Computed values

DFT (r2SCAN) run on orthorhombic Ga₄MnCa (Pmma) finished: D(EF) = 0.41 per eV per atom
DFT (r2SCAN) run on monoclinic GaPt₅Ti₆ (C2/m) finished: D(EF) = 0.59 per eV per atom
DFT (r2SCAN) run on hexagonal Sn₃Rh₆SrSi (P6̄m2) finished: D(EF) = 0.53 per eV per atom
DFT (r2SCAN) run on orthorhombic AlTaB₄ (Immm) finished: D(EF) = 0.15 per eV per atom
r2SCAN+rVV10 run on 2H-VTe₂ finished: D(EF) = 0.36 per eV per atom
r2SCAN+U run on monoclinic Cr₂LaBaO₈ (C2) finished: D(EF) = 0.52 per eV per atom
DFT (r2SCAN) run on tetragonal RhCr₂V₃ (P4/mmm) finished: D(EF) = 0.84 per eV per atom
DFT (r2SCAN) run on monoclinic Zn₂Ba₃Si₂ (C2/m) finished: D(EF) = 0.58 per eV per atom